First-principles data

## K1 O2 Sc1 (space group P63/mmc), under 10 GPa
hybrid DFT (HSE06) results
calculated E_g^dir: 6.086 eV
G_VRH: 82.20 GPa
Hill Young's modulus E_H: 208.4 GPa
C11: 288.7 GPa
C12: 99.02 GPa
C13: 75.91 GPa

## Na2CrO4 (disodium chromate) (space group R-3)
DFT (r2SCAN) results
calculated E_g^dir: 3.257 eV

## Ga4GeSb2Se (space group I-42m)
PBE0 results
calculated E_g^dir: 1.200 eV

## C3 Hg1 N6 Sn2 (space group C2/m)
DFT (r2SCAN) results
remark: doubtful
calculated E_g^dir: 1.843 eV

## C6H7N3O3 (space group P21/c), (001) biaxial strain, ε_∥ = +1.6%, ε_⊥ = 0
rVV10 results
calculated E_g^dir: 2.992 eV

## S2 Se4 Ti1 Zr2 (space group P3m1), ε_biax = +1% in the (0001) plane
HSE06+D3(BJ) results
calculated E_g^dir: 0.894 eV

## AlSF (space group P-1)
rev-vdW-DF2 results
calculated E_g^dir: 3.638 eV

## Ba1 Li2 S3 Se1 Si1 (space group P1)
WC results
calculated E_g^dir: 2.365 eV

## BaAg2SnTeS2Se (space group P1)
hybrid DFT (HSE06) results
calculated E_g^dir: 1.454 eV

## gahnite (zinc aluminate), (111) biaxial strain, ε_∥ = +3.6%, ε_⊥ = 0
GW (G0W0@r²SCAN) results
calculated E_g^dir: 5.965 eV

## Ba2 La1 Nb1 O6 (space group C2/m), uniaxial strain ε = -1.5% along [010]
B1WC results
calculated E_g^dir: 4.627 eV

## AsCl5 (space group P21/c), on the lattice of SbCl5
HSE06+D3 results
calculated E_g^dir: 2.761 eV

## C12H8N2S4 (space group P-1)
HSE06+D3(BJ) results
calculated E_g^dir: 2.121 eV

## TiSnPtS6 (space group P-31c), on the lattice of HfSnPtS6
GLLB-SC results
calculated E_g^dir: 1.573 eV

## ZnZrF6 (space group R-3)
hybrid DFT (HSE06) results
calculated E_g^dir: 8.795 eV

## Au1 O6 Sb3 (space group P2/m)
hybrid DFT (HSE06) results
calculated E_g^dir: 1.780 eV